We ran r2SCAN+rVV10 on the reaction Si-O + NH3 → Si-NH2 + H-O of one molecule with one Si-O bond in amorphous TiSi2O6 network (one representative site, d(Si–O) = 1.63 Å, ∠Si–O–Si = 126°, attacked Si bound to 4 O, leaving O to 2 Si) (remark: not checked against measurements; a learned potential made the glass; other bonds change too; the search is unsure in glasses with a metal; counted from a lower form of the glass) and found that its ΔE(free molecule + empty glass → pre-reaction complex) is -0.66 eV.
We ran rev-vdW-DF2 on r2SCAN+rVV10 geometries on the reaction Si-O + H2 → Si-H + H-O of one molecule with one Si-O bond in glassy SiO_x at x = 1.5 (Si44O66 structural model) (one representative site, d(Si–O) = 1.6 Å, ∠Si–O–Si = 156°, attacked Si bound to 4 O, leaving O to 2 Si) (remark: not checked against measurements; the glass is a bond-switching model) and found that its ΔE(free molecule + empty glass → pre-reaction complex) is 0.25 eV.
We ran r2SCAN+rVV10 on the reaction Si-Si + NH3 → Si-NH2 + H-Si of one molecule with one Si-Si bond in amorphous silicon nitride with excess silicon and 13 at.% incorporated H (SiN:H, simulated as Si52N56H16) (one typical scissile bond of 2.36 Å, first coordination shell of the attacked Si: 1 H, 2 N, 1 Si, of the leaving Si: 3 N, 1 Si at 104°, 107° and 116° from the bond) (remark: not checked against measurements; the glass is a bond-switching model) and found that its ΔE(free molecule + empty glass → pre-reaction complex) is 0.95 eV.
We ran r2SCAN on r2SCAN+rVV10 geometries on the reaction Si-CH3 + CH3OH → Si-OCH3 + CH4 of one molecule with one Si-CH3 bond in carbon-doped oxide (SiCOH) with one CH3 for every three Si (amorphous Si30C10O55H30 model) (scission of one 1.83 Å bond chosen for its low-energy product, with 3 O and 1 C around the attacked silicon and 3 H and 1 Si around the leaving carbon, whose other bonds lie 110°, 111° and 112° from it) (remark: not checked against measurements; the glass is a bond-switching model) and found that its ΔE(free molecule + empty glass → pre-reaction complex) is -0.16 eV.
When the reaction Ge-O + HCl → Ge-Cl + H-O of one molecule with one Ge-O bond in amorphous GeO2 (at one 1.75 Å bond picked for a low transition state, with the attacked Ge bonded to 4 O, and the leaving O to 2 Ge at an angle of 128° to the bond) is calculated with r2SCAN on r2SCAN+rVV10 geometries (remark: not checked against measurements; a learned potential made the glass), the ΔE(free molecule + empty glass → pre-reaction complex) is -0.25 eV.
We ran r2SCAN on r2SCAN+rVV10 geometries on the reaction Si-O + CH3OH → Si-OCH3 + H-O of one molecule with one Si-O bond in amorphous Si2N2O (at one 1.63 Å bond picked for a low transition state and for a low product, with the attacked Si bonded to 3 O and 1 N, and the leaving O to 2 Si at an angle of 120° to the bond) (remark: not checked against measurements; a learned potential made the glass) and found that its ΔE(free molecule + empty glass → pre-reaction complex) is -0.18 eV.
We ran PBE0-D3(BJ) on r2SCAN+rVV10 geometries on the reaction As-As + HF → As-F + H-As of one molecule with one As-As bond in amorphous As2Se3 (at one 2.57 Å bond picked for a low transition state, with the attacked As bonded to 2 Se and 1 As, and the leaving As to 2 Se and 1 As at angles of 93° and 104° to the bond) (remark: not checked against measurements; a learned potential made the glass) and found that its ΔE(free molecule + empty glass → pre-reaction complex) is -0.26 eV.
We ran rev-vdW-DF2 on r2SCAN+rVV10 geometries on the reaction Si-N + HCl → Si-Cl + H-N of one molecule with one Si-N bond in amorphous Si4O5N2 (at one 1.84 Å bond picked for a low product, with the attacked Si bonded to 3 O and 1 N, and the leaving N to 3 Si at angles of 110° and 142° to the bond) (remark: not checked against measurements; a learned potential made the glass) and found that its ΔE(free molecule + empty glass → pre-reaction complex) is 1.61 eV.
When the reaction Sn-O + NH3 → Sn-NH2 + H-O of one molecule with one Sn-O bond in amorphous ZnSnO3 (at one 2.03 Å bond picked as typical, with the attacked Sn bonded to 6 O, and the leaving O to 1 Zn and 2 Sn at angles of 106° and 128° to the bond) is calculated with r2SCAN+rVV10 (remark: not checked against measurements; a learned potential made the glass; other bonds change too; the search is unsure in glasses with a metal; the energy may include a settling of the glass), the ΔE(free molecule + empty glass → pre-reaction complex) is 1.26 eV.
We ran r2SCAN on r2SCAN+rVV10 geometries on the reaction B-N + H2S → B-SH + H-N of one molecule with one B-N bond in sp²-bonded amorphous BN (a single typical 1.46 Å bond between the attacked B (bound to 3 N) and the leaving N (bound to 3 B, angles to the bond 121° and 129°)) (remark: not checked against measurements; the glass is a bond-switching model) and found that its ΔE(free molecule + empty glass → pre-reaction complex) is -0.12 eV.
When the reaction Si-N + H2 → Si-H + H-N of one molecule with one Si-N bond in amorphous Hf2Si2O5N2 network (one site chosen for a low-lying product: 1.78 Å bond, attacked Si with 3 O and 1 N neighbors, leaving N with 3 Si neighbors, angles to the bond 116° and 120°) is calculated with rev-vdW-DF2 on r2SCAN+rVV10 geometries (remark: not checked against measurements; a learned potential made the glass; the search is unsure in glasses with a metal), the ΔE(free molecule + empty glass → pre-reaction complex) is 0.43 eV.
When the reaction Si-O + HF → Si-F + H-O of one molecule with one Si-O bond in amorphous CaMgSi2O6 network (one representative site, d(Si–O) = 1.65 Å, ∠Si–O–Si = 121°, attacked Si bound to 4 O, leaving O to 2 Si) is calculated with r2SCAN+rVV10 (remark: not checked against measurements; a learned potential made the glass; other bonds change too; the search is unsure in glasses with a metal), the ΔE(free molecule + empty glass → pre-reaction complex) is -0.81 eV.
When the reaction Si-OH + HBr → Si-Br + H2O of one molecule with one Si-OH bond in SiO2 (amorphous, Si:OH = 6:1, model formula Si36O75H6) (cleavage of one 1.62 Å bond chosen for a low-lying transition state, between an attacked Si bonded to 4 O and a leaving O bonded to 1 H and 1 Si with a bond angle of 124°) is calculated with r2SCAN+rVV10 (remark: not checked against measurements; the glass is a bond-switching model), the ΔE(free molecule + empty glass → pre-reaction complex) is -0.09 eV.
We ran rev-vdW-DF2 on r2SCAN+rVV10 geometries on the reaction P-O + H2S → P-SH + H-O of one molecule with one P-O bond in phosphosilicate glass with one P to eight Si (modelled as Si32P4O74) (at one 1.58 Å bond picked for a low transition state, with the attacked P bonded to 4 O, and the leaving O to 1 P and 1 Si at an angle of 143° to the bond) (remark: not checked against measurements; the glass is a bond-switching model) and found that its ΔE(free molecule + empty glass → pre-reaction complex) is -0.39 eV.
We ran r2SCAN+rVV10 on the reaction Si-O + H2S → Si-SH + H-O of one molecule with one Si-O bond in Si22C22O33H66 model of organosilicate glass (SiCOH) with a methyl-to-silicon ratio of 1 (representative scissile bond of 1.61 Å, attacked Si center bearing 3 O and 1 C, departing O 2-fold coordinated by Si with a bond angle of 149°) (remark: not checked against measurements; the glass is a bond-switching model) and found that its ΔE(free molecule + empty glass → pre-reaction complex) is -0.42 eV.
When the reaction Si-Si + H2 → Si-H + H-Si of one molecule with one Si-Si bond in glassy SiO_x at x = 1.75 (Si40O70 structural model) (one 2.37 Å Si–Si bond selected for low transition-state and low product energies, attacked Si with 3 O and 1 Si neighbours, leaving Si with 3 O and 1 Si neighbours at 107°, 110° and 112° to the bond) is calculated with PBE0-D3(BJ) on r2SCAN+rVV10 geometries (remark: not checked against measurements; the glass is a bond-switching model), the ΔE(free molecule + empty glass → pre-reaction complex) is -0.14 eV.
We ran rev-vdW-DF2 on r2SCAN+rVV10 geometries on the reaction Nb-O + HF → Nb-F + H-O of one molecule with one Nb-O bond in amorphous Nb2O5 network (one representative site, d(Nb–O) = 2 Å, ∠Nb–O–Nb = 163°, attacked Nb bound to 6 O, leaving O to 2 Nb) (remark: not checked against measurements; a learned potential made the glass; other bonds change too; the search is unsure in glasses with a metal) and found that its ΔE(free molecule + empty glass → pre-reaction complex) is -0.74 eV.
When the reaction P-O + H2S → P-SH + H-O of one molecule with one P-O bond in B- and P-doped silica glass with B:P:Si = 3:2:14 (simulated as Si28B6P4O75) (reacting bond 1.57 Å long, chosen for low transition-state and product energies, attacked atom P bonded to 4 O, leaving atom O bonded to 1 P and 1 Si, angle 151° to the bond) is calculated with rev-vdW-DF2 on r2SCAN+rVV10 geometries (remark: not checked against measurements; the glass is a bond-switching model), the ΔE(free molecule + empty glass → pre-reaction complex) is -0.27 eV.